Q: What does RPBE give for O diffusion along the Σ9 (221)[1-10] symmetric tilt grain boundary in bcc Mo (remark: the same calculation in r2SCAN missed its lab check; the path in the bulk is nearly flat, and its top is unsure)?
A: The minimum activation energy over directions, referenced to bulk diffusion is 1.22 eV and the difference between grain-boundary and bulk activation energies plus segregation energy (lowest-barrier direction) is -1.38 eV.

Q: What does DFT-PBEsol give for interphase-boundary diffusion of Nb along coincidence-matched Cu(111)/β-Si<sub>3</sub>N<sub>4</sub>(0001) (periodic interface cell with 9:1 surface cells, 0° between the lattices, Si<sub>3</sub>N<sub>4</sub> strain -0.3% × -0.3%) (remark: the same calculation in r2SCAN missed its lab check; an idealized interface; may depend on the cell's width)?
A: The minimum activation energy over directions, referenced to bulk diffusion is -0.07 eV and the difference between grain-boundary and bulk activation energies plus segregation energy (lowest-barrier direction) is -0.76 eV.